Calculated properties

According to PBEsol, a neutral O interstitial defect (O_{i}) in Nb3Pd2 (space group I4/mmm) (25-atom host supercell) has a near-Fermi-level density of states (DOS, window half-width ≈ 0.4 eV) of 0.709 states/eV per atom.

According to r2SCAN, ordered Cu2Si0.5Ge0.5Te3 (space group Cm) has a near-Fermi-level density of states (DOS, window half-width ≈ 0.4 eV) of 0.199 states/eV per atom, a shear modulus (VRH average) of 25.92 GPa, an E_Hill of 67.47 GPa, a mixing enthalpy with respect to Imm2 Cu2GeTe3 and Imm2 Cu2SiTe3 of -0.932 meV atom⁻¹, a Voigt-Reuss-Hill Poisson ratio ν_VRH of 0.301 and an isotropic aggregate V_P of 3.942 km s⁻¹.

According to PBEsol, a neutral Ti antisite on the Ru site (Ti_{Ru}) (next to 2 Al and 6 Ti) in Ti5Ru6Al (space group Immm) (24-atom host supercell) has a near-Fermi-level density of states (DOS, window half-width ≈ 0.4 eV) of 0.543 states/eV per atom.

According to HSE06, a neutral Zr self-interstitial (Zr_{i}) in Zr3V2Ge3 (space group P6_3/mcm) (32-atom host supercell) has a near-Fermi-level density of states (DOS, window half-width ≈ 0.4 eV) of 0.405 states/eV per atom.

According to r2SCAN, a neutral O interstitial defect (O_{i}) in ZrPd6Zn (space group P4/mmm) (32-atom host supercell) has a near-Fermi-level density of states (DOS, window half-width ≈ 0.4 eV) of 0.519 states/eV per atom.

According to PBEsol, a neutral Hf vacancy (site 1 of 4) in Hf4Zr2C3N3 (space group Pmm2) (24-atom cell) has a near-Fermi-level density of states (DOS, window half-width ≈ 0.4 eV) of 0.194 states/eV per atom.

At the MS0 level, ordered W0.5Mo4.5Ge3 (space group C2) shows a near-Fermi-level density of states (DOS, window half-width ≈ 0.4 eV) of 0.649 states/eV per atom.

According to SOGGA, Ba6Zn3InGe4 (space group C2) has a near-Fermi-level density of states (DOS, window half-width ≈ 0.4 eV) of 0.645 states/eV per atom.